Computed values

Sr2MnF6 (Cmce), on the lattice of Sr2CuF6; HSE; net magnetization: 0.56 μ_B/atom
tetragonal V-Cu compound VCu8 (I4/mmm, tetragonal), uniaxially strained by +4.5% along [001]; HSE (remark: not the ground state); net magnetization: 0.33 μ_B/atom
orthorhombic Tl2IrAsO8 (Cmmm, orthorhombic); GGA-PBEsol; net magnetization: 0.11 μ_B/atom
Mn2Ag3 (I4/mmm); BEEF-vdW (remark: not the ground state); net magnetization: 1.65 μ_B/atom
Pt3Ni5 (I-4m2); GGA-PBEsol; net magnetization: 0.58 μ_B/atom
triclinic C4H24Cl2N8NiO8Se4 (P-1, triclinic), cell parameters taken from C4H24Cl2N8NiO8S4; MGGAC; net magnetization: 0.04 μ_B/atom
orthorhombic Ti-V-Ag compound Ti5VAg8 (Cmmm, orthorhombic), -2.4% biaxial strain parallel to (001); GGA-PBEsol (remark: not the ground state); net magnetization: 0.13 μ_B/atom
Mn5Co3Ni6 (Cm); GGA-PBEsol (remark: doubtful); net magnetization: 0.16 μ_B/atom
Fe3B (Pnma), -1% biaxial strain in the (010) plane; r²SCAN; net magnetization: 1.78 μ_B/atom
orthorhombic Mo-Co-Pt compound MoCoPt2 (Pmm2, orthorhombic), collinear uudd ordering; HISS; net magnetization: 0.00 μ_B/atom
orthorhombic iron cobalt silicide (FeCoSi) (Pnma, orthorhombic), 7.5 GPa; HSE (remark: doubtful: the cells may be in different spin or electronic states, so their differences needn't come from the stated change); net magnetization: 1.12 μ_B/atom
Fe3PtPd2Ni2 (Amm2), -1% biaxial strain in the (010) plane; GGA-PBEsol; net magnetization: 1.34 μ_B/atom
tetragonal Fe-Ir-In compound FeIr4In3 (P4/mmm, tetragonal), +1.2% biaxial strain parallel to (001); r²SCAN; net magnetization: 0.58 μ_B/atom
CuMoO4 (Cmcm), +2.4% uniaxial strain along [100]; HLE16; net magnetization: 0.17 μ_B/atom
tetragonal Cr-Ag compound CrAg3 (I4/mmm, tetragonal); r²SCAN; net magnetization: 0.00 μ_B/atom
Sr2CoZnO2Se2 (P3m1); r²SCAN; net magnetization: 0.38 μ_B/atom